ZnMgSi2Sb4 (I-4, No. 82); DD-r²SCANH with spin-orbit coupling; theoretical band gap: 0.95 eV
Cs2Ba2(CO3)3 (I213); r²SCAN+rVV10; density: 4.41 g/cm³; energy above competing phases: -2 meV/atom; cohesive energy: 5.71 eV/atom